Simulation summary

According to PBEsol, Sc₃Y₂N₅ in C2/m has a cell volume per atom of 12.5 A^3/atom.